RPA@r²SCAN predicts that Hf3Te2 [I4/mmm] has an E<sub>f</sub> of -0.65 eV per atom.
PBEsol gives LaInF<sub>6</sub> [Fm-3m] (biaxially strained by -1% in the (001) plane) an E<sub>strain</sub> of 2.793 meV/atom and a mean in-plane stress σ<sub>∥</sub> (positive = tensile) of -2.170 GPa.
PBEsol gives MnFeNi<sub>4</sub> [Pmmm] (remark: doubtful: it relaxed to a cell whose proportions differ from the given one's by over 8%) a magnetic moment per atom of 0.97 μ_B/atom.
mBEEF predicts that ordered PbGe<sub>0.25</sub>Sn<sub>0.75</sub> [P-43m] has a cell volume per atom of 36.4 A^3/atom.
rigid-ion Morse (force field) predicts that ordered Ge<sub>0.5</sub>Si<sub>0.5</sub>O<sub>2</sub> [Cmmm] (biaxially strained by +1.6% in the (010) plane) has an E<sub>strain</sub> of 9.470 meV/atom and a mean in-plane stress σ<sub>∥</sub> (positive = tensile) of 10.38 GPa.
r2SCAN gives ZnS [P3m1] (+2% biaxial (11-20) strain at constant perpendicular cell length) an E<sub>strain</sub> of 8.641 meV/atom and a mean in-plane stress σ<sub>∥</sub> (positive = tensile) of 3.397 GPa.
HSEsol predicts that Ta<sub>3</sub>Si [Pm-3m] has a theoretical band gap E<sub>g</sub> of 0.00 eV. Experiment gives Ta3Si (A15, Pm-3n) a band gap of 0 eV (a metal, no gap).
PET-OMat-S (machine-learned potential) predicts that thortveitite (Sc<sub>2</sub>Si<sub>2</sub>O<sub>7</sub>) [C2/m] (biaxially strained by +1.5% in the (100) plane) has an E<sub>strain</sub> of 3.959 meV/atom and a mean in-plane stress σ<sub>∥</sub> (positive = tensile) of 3.570 GPa.
PET-OMAD-S (machine-learned potential) gives KNaCdSe<sub>2</sub> [I-4m2] a wavenumber of the lowest-lying optical phonon at the Brillouin zone centre (negative if imaginary) of 47.82 1/cm.
r²SCAN0 gives ordered In<sub>0.75</sub>Al<sub>0.25</sub>Sb<sub>0.75</sub>As<sub>0.25</sub> [Pmm2] a theoretical smallest direct gap of 1.282 eV.
MS-PBEl gives ordered Mg<sub>0.25</sub>Cd<sub>0.5</sub>Hg<sub>0.25</sub>S [Pm] (-2.4% axial strain in the [001] direction) an E<sub>strain</sub> of 2.256 meV/atom and a uniaxial stress (+ tensile, − compressive) of -1.169 GPa.
r2SCAN gives Au5SiSb [P4/mmm] an E<sub>f</sub> of 0.06 eV per atom.